DFT results

We ran EAM (force field) on Co4Cu3Al7 in P3m1 (-1.6% uniaxial strain along [11-20]) (remark: doubtful: it relaxed to a cell whose proportions differ from the given one's by over 8%) and found that its strain energy per atom is 0.985 meV per atom and its longitudinal stress in uniaxial tension (+) or compression (−) is -1.440 GPa.
When In4AlGa3P6As2 in Pm (-2.4% biaxial strain in the (001) plane) is calculated with GFN1-xTB (tight binding), the strain energy per atom is 10.93 meV per atom and the avg. in-plane stress (+ = tension) is -3.098 GPa.
We ran PET-MAD-S 1.6+D3(BJ) (machine-learned potential) on a sheet of In₂PBr (biaxial in-plane strain ε = +1.2%) and found that its strain energy per atom is 2.337 meV per atom and its average in-plane stress σ_2D (+ tensile, − compressive) is 1.157 N/m.
We ran r2SCAN on ordered Mg₀.₅Hg₀.₅S in R3m (-1.5% (0001) biaxial strain) and found that its strain energy per atom is 3.504 meV per atom and its avg. in-plane stress (+ = tension) is -1.518 GPa.